First-principles data

Within DFT (r2SCAN), Sc2TiGaN (P4/mmm) is found to have an enthalpy of formation of -1.2 eV/atom.
Mn2FePd8 (C2/m) was studied in DFT (r2SCAN), where its enthalpy of formation equals -0.3 eV/atom.
Within DFT (r2SCAN), LaRhAl11 (C2/m) is found to have an enthalpy of formation of -0.3 eV/atom.
Within DFT (r2SCAN), RhPdSn (P6_3/mmc) is found to have an enthalpy of formation of -0.4 eV/atom.
Within DFT (r2SCAN), Hf2Ti4Ga3N3 (C2/c) is found to have an enthalpy of formation of -1.3 eV/atom.
Within DFT (r2SCAN), CaZnH4 (Cmcm) is found to have an enthalpy of formation of -0.4 eV/atom.
Within DFT (r2SCAN), Li8HfO6 (R-3) is found to have an enthalpy of formation of -2.4 eV/atom.
Ti2Ni2InBi (I-42d) was studied in DFT (r2SCAN), where its enthalpy of formation equals -0.4 eV/atom.
FrAcPo2 (R-3m) was studied in r2SCAN+rVV10, where its enthalpy of formation equals -1.5 eV/atom.
Ti2Nb4C3Sb3 (C2/c) was studied in DFT (r2SCAN), where its enthalpy of formation equals -0.6 eV/atom.
Within DFT (r2SCAN), Sr6MgAg5 (Immm) is found to have an enthalpy of formation of -0.2 eV/atom.
CdPu4O12 (C2/m) was studied in DFT (r2SCAN), where its enthalpy of formation equals -2.6 eV/atom.
Within DFT (r2SCAN), SrGa2Si2O8 (P21/c) is found to have an enthalpy of formation of -2.8 eV/atom.
Within r2SCAN+U, KTl2CeBr6 (P2_1/c) is found to have an enthalpy of formation of -1.7 eV/atom.
SrInPuCl6 (P-31c) was studied in r2SCAN+rVV10, where its enthalpy of formation equals -2.2 eV/atom.
NaTlNpCl6 (P-31c) was studied in r2SCAN+rVV10, where its enthalpy of formation equals -2.0 eV/atom.
Ba2PdAuSb2 (P-6m2) was studied in r2SCAN+rVV10, where its enthalpy of formation equals -1.0 eV/atom.
Within r2SCAN+U, RbK2PuI6 (R3) is found to have an enthalpy of formation of -1.6 eV/atom.
KBa2CeF8 (I-4m2) was studied in r2SCAN+U, where its enthalpy of formation equals -4.1 eV/atom.
Within DFT (r2SCAN), Hf3PdPt12 (P4/mmm) is found to have an enthalpy of formation of -0.9 eV/atom.
Within r2SCAN+rVV10, Rb2CaZrSe4 (P2/m) is found to have an enthalpy of formation of -1.8 eV/atom.
Within DFT (r2SCAN), TaFeNiAl (F-43m) is found to have an enthalpy of formation of -0.4 eV/atom.
Ca2NiRh3Sn4 (P-4m2) was studied in DFT (r2SCAN), where its enthalpy of formation equals -0.6 eV/atom.
Y5Bi3 (Pnma) was studied in r2SCAN+rVV10, where its enthalpy of formation equals -0.9 eV/atom.
CsSrGaS3 (Cmcm) was studied in r2SCAN+rVV10, where its enthalpy of formation equals -1.6 eV/atom.
La3Fe2B2N3 (I4/mmm) was studied in DFT (r2SCAN), where its enthalpy of formation equals -1.0 eV/atom.
Na4RaBr6 (Cmcm) was studied in r2SCAN+rVV10, where its enthalpy of formation equals -2.0 eV/atom.
Within r2SCAN+rVV10, Sr6Bi3O2 (I4/mmm) is found to have an enthalpy of formation of -1.8 eV/atom.
Within DFT (r2SCAN), FrNp2O7 (P2/m) is found to have an enthalpy of formation of -2.7 eV/atom.
Within r2SCAN+rVV10, Ca(SH)Cl (C2/m) is found to have an enthalpy of formation of -1.7 eV/atom.
Within DFT (r2SCAN), Ni6SbAs (P4/mmm) is found to have an enthalpy of formation of -0.1 eV/atom.
Within DFT (r2SCAN), Ca3Ni4Ge4 (Immm) is found to have an enthalpy of formation of -0.5 eV/atom.